Compound, System, Functional, Remark, Result
amorphous HfO2 with 6.7×10¹⁴ OH/cm², "reaction O-H* + SiMe2(nOct)(NMe2) → O-SiMe2(nOct)* + HNMe2 (SiMe2(nOct)(NMe2) = (dimethylamino)dimethyl(octyl)silane), supercell area of 2.39 nm²", r2SCAN+rVV10, one patch of a glass that a learned potential made, "Si-O distance of the bond formed in the reaction, in the product geometry 1.67 angstrom"
"Ru(0001), with a quarter layer of O in hcp hollows (2×2)", "HfCl4 adsorbed on a full inhibitor layer of (dimethylamino)trimethylsilane (bound by SiMe3(NMe2) → SiC3H9* + C2H6N*; 1.1 per nm²), 1.76 nm² cell, gas at 10 Pa", transition-state theory on optB88-vdW//r2SCAN+rVV10, "not checked against measurements; the inhibitors move aside, over an unknown barrier; with estimated vibrations", "base-10 logarithm of the equilibrium fractional coverage of the intact adsorbate at 250 °C, without reactions 0.0"
"TiN(111) whose next N layer is entirely O, with one O in three carrying H, and with the surface product of O-H* + WCl5 → O-WCl4* + HCl", "reaction WCl4* + H2 → WHCl3* + HCl, surface cell area 0.93 nm², p = 10 Pa", transition-state theory on r2SCAN+rVV10, not checked against measurements; the precursor's own reaction is doubtful, "Ea,des of the gaseous product at 250 °C (Arrhenius) 0.28 eV; log10 of the pre-exponential factor for product desorption in s⁻¹ at 250 °C 15.2; base-10 logarithm of the product desorption rate constant in s⁻¹ at 250 °C 12.5"
bare Mo(110) surface, "H2 adsorbed on a full inhibitor layer of iodoethane (bound by EtI → C2H5* + I*; 2.6 per nm²), surface cell area 1.54 nm², p = 10 Pa", transition-state theory on optB88-vdW//r2SCAN+rVV10, r2SCAN+rVV10 missed its lab check on layers' densities and losses, "base-10 logarithm of the equilibrium fractional coverage of the intact adsorbate at 250 °C, without reactions -6.6"
alpha-cristobalite SiO2(101) with 4.9 surface hydroxyls per nm² present as single silanols, "reaction O-H* + Ru(tmm)(CO)3 → O-Ru(CO)3(tmm·H)* (Ru(tmm)(CO)3 = tricarbonyl(trimethylenemethane)ruthenium), surface cell area 1.63 nm², p = 10 Pa", transition-state theory on HSE06-D3(BJ)//r2SCAN+rVV10, r2SCAN+rVV10 missed its lab check on sticking probabilities; the saddle may be that of another motion, "Ea(from adsorbed state, 250 °C) in the Arrhenius rate law 1.16 eV; log10 of the surface reaction rate constant relative to the adsorbed state, k in s⁻¹, T = 250 °C 0.4; log10(k_−1/s⁻¹) for the reverse step at 250 °C 1.7; log10(forward TOF / s⁻¹) at 250 °C, without the back reaction -7.0"
bare W(110) surface, "reaction [C4H9S]* + AlMe2(OiPr) → Me* + [C4H9S]AlMe(OiPr) (AlMe2(OiPr) = isopropoxodimethylaluminium) at a full inhibitor layer of butanethiol (bound by BuSH → C4H9S* + ½ H2; 6.1 per nm²), less one molecule per cell,, supercell area of 1.48 nm²", r2SCAN+rVV10, "not checked against measurements; from a constrained structure, not a true saddle; the reference layer relaxed to a lower form", "transition-state energy referenced to the reactants at infinite separation 0.25 eV; ETS − EIS, with the adsorbed state as initial state (IS) 0.82 eV"
bare Rh(111) surface, "reaction Hf(NMe2)4 → C8H23HfN4* + H* (by C-H scission; Hf(NMe2)4 = tetrakis(dimethylamido)hafnium), supercell area of 0.99 nm²", r2SCAN+rVV10, not checked against measurements; r2SCAN+rVV10's magnetism here may be an artefact, reaction energy from the separated reactants to the adsorbed products -4.44 eV
bare TiSi2 (C54) (001), "reaction HfCp(OMe)3 → Hf(C5H5)(OMe)2* + OMe* (HfCp(OMe)3 = (cyclopentadienyl)trimethoxohafnium), supercell area of 1.57 nm²", r2SCAN+rVV10, not checked against measurements; other bonds change too; the slab has a lower form, reaction energy from the separated reactants to the adsorbed products -3.44 eV
disordered RuO2 on Ru(0001) with an OH density of 3.8 nm⁻² (ruthenium native-oxide model), "reaction MoCl5 → MoCl4* + Cl* at a full inhibitor layer of acetylacetone (enol) (bound by Hacac + OH* → C5H7O2* + H2O; 2.5 per nm²), surface cell area 1.57 nm², p = 10 Pa", transition-state theory on optB88-vdW//r2SCAN+rVV10, not checked against measurements; its electronic state is in doubt; one patch of a glass that a learned potential made; with estimated vibrations, "Ea(from adsorbed state, 400 °C) in the Arrhenius rate law 0.71 eV; log10 of the surface reaction rate constant relative to the adsorbed state, k in s⁻¹, T = 400 °C 7.9; log10(k_−1/s⁻¹) for the reverse step at 400 °C 4.7; log10(forward TOF / s⁻¹) at 400 °C, without the back reaction 4.1"
"AlN(0001), with NH2 on three in four of the top Al atoms and NH3 on the rest, carrying the product of N-H* + Ru(acac)2(CO)2 → N-Ru(acac)(CO)2* + Hacac", "reaction Ru(acac)(CO)2* + H2 → RuH(CO)2* + Hacac, supercell area of 1.00 nm²", optB88-vdW//r2SCAN+rVV10, not checked against measurements; the polar slab has an unscreened field; the precursor's own reaction is doubtful, "reaction energy from the separated reactants to the adsorbed products -0.44 eV; overall reaction energy, separated reactants to separated products 0.54 eV; reaction energy for desorption of the gaseous product 0.98 eV"
amorphous Al2O3 with 7.2 OH per nm², "reaction [C2H3O2]* + Mo(PhEt)2 → [C2H3O2]Mo(PhEt)* + PhEt (Mo(PhEt)2 = bis(ethylbenzene)molybdenum) at a full inhibitor layer of acetic acid (bound by AcOH + OH* → C2H3O2* + H2O; 5.4 per nm²), 1.11 nm² cell, gas at 10 Pa", transition-state theory on optB88-vdW//r2SCAN+rVV10, not checked against measurements; an unconfirmed saddle; one patch of a glass that a learned potential made; the reference layer relaxed to a lower form; the slab has a lower form; with estimated vibrations, "lg(r_net / s⁻¹) per site, competing pathways excluded, T = 150 °C -6.7; lg(r_net / s⁻¹) per site, competing pathways excluded, T = 250 °C -5.8"
bare Cu(110) surface, "reaction MoCl5 → MoCl4* + Cl*, supercell area of 1.08 nm²", RPBE//r2SCAN+rVV10, r2SCAN+rVV10 missed its lab check on barriers; the saddle may be that of another motion, "ETS − EIS, with the adsorbed state as initial state (IS) 0.29 eV; transition-state energy referenced to the reactants at infinite separation -1.89 eV"
"amorphous WO3 surface bearing 4.1 OH groups per square nanometer, a model of the native oxide on W metal", "reaction O-[C6H11]* + HfCl4 → O-HfCl3* + [C6H11]Cl at a full inhibitor layer of 3-hexyne (bound by hexyne + H* → C6H11*; 2.7 per nm²), less one molecule per cell,, surface cell area 1.46 nm², p = 10 Pa", transition-state theory on optB88-vdW//r2SCAN+rVV10, "not checked against measurements; from a constrained structure, not a true saddle; its electronic state is in doubt; one patch of a glass that a learned potential made; other bonds change too; with estimated vibrations", "log10 of the surface reaction rate constant relative to the adsorbed state, k in s⁻¹, T = 250 °C -13.3"
bare Ir(111) surface, "reaction SiC5H14N* → SiC4H12N* + CH* + H* at a full inhibitor layer of (dimethylamino)trimethylsilane (bound by SiMe3(NMe2) → SiC5H14N* + ½ H2; 1.9 per nm²), supercell area of 1.59 nm²", transition-state theory on optB88-vdW//r2SCAN+rVV10, r2SCAN+rVV10 missed its lab check on layers' densities and losses; with estimated vibrations, "forward activation energy from the Arrhenius equation at 250 °C 0.54 eV; 250 °C rate constant in the forward direction, as log10(k/s⁻¹) 7.9; log10(forward TOF / s⁻¹) at 250 °C, without the back reaction 7.9"
β-Si3N4(0001) with 6.0 Cl and 6.0 NH per nm², "reaction HfCl4 → HfCl4 (which only trades Cl with the surface, and is left with no bond to it), 1.50 nm² cell, gas at 10 Pa", transition-state theory on rev-vdW-DF2//r2SCAN+rVV10, "this method missed its lab check on sticking probabilities; a product has no bond to the surface, and might desorb", log10(k_−1/s⁻¹) for the reverse step at 250 °C -3.3
wurtzite CoO(0001) with 5.7 bridging OH per nm² (a model of cobalt's native oxide), "inhibitor layer of trimethoxy(propyl)silane (bound by Si(nPr)(OMe)3 + H* → SiC5H13O2* + CH4O), 1.40 nm² cell", r2SCAN+rVV10, this method missed its lab check on layers' densities and losses, "ΔE per molecule added, θ = 0 → 0.7 nm⁻² -0.99 eV"
"Si0.5Ge0.5(100)-(2×1), with one H on each dimer atom versus amorphous SiO2 with 4.1 OH per nm²", "initial uptake of GeCl4 with no inhibitor, precursor at 10 Pa", transition-state theory on optB88-vdW//r2SCAN+rVV10 (no better than guessing on published processes), "r2SCAN+rVV10 missed its lab check on sticking probabilities; first steps on ideal surfaces, not a film's selectivity; one patch of a glass that a learned potential made; the limits are for a further step that takes 1 s or no time; the reference surface relaxed to a lower form; the slab has a lower form; this approach missed its lab check on selectivity; uptake on H-terminated SiGe may be too low; uptake on SiO2 may be too high", log10[r_uptake(H-terminated SiGe)/r_uptake(SiO2)] at 400 °C (lower bound) -4.1; log10[r_uptake(H-terminated SiGe)/r_uptake(SiO2)] at 500 °C (lower bound) -3.7; log10[r_uptake(H-terminated SiGe)/r_uptake(SiO2)] at 600 °C (lower bound) -3.1; upper bound on the base-10 logarithm of the ratio of the uptake rate on hydrogen-passivated SiGe to that on SiO2 at 400 °C -0.7; upper bound on the base-10 logarithm of the ratio of the uptake rate on hydrogen-passivated SiGe to that on SiO2 at 500 °C -0.5; upper bound on the base-10 logarithm of the ratio of the uptake rate on hydrogen-passivated SiGe to that on SiO2 at 600 °C -0.3